Computed values

* TiSn3S5Se3 (space group P3m1): PBEsol (remark: doubtful: it includes the strain energy of another functional's geometry) formation energy -0.56 eV per atom
* TaSi₂C₃ (space group P3m1): PBEsol formation energy 0.00 eV per atom
* InAuTe₂ (space group P4̄m2): PBEsol formation energy -0.17 eV per atom
* HfNbV2C4 (space group Cmmm): PBEsol formation energy -0.55 eV per atom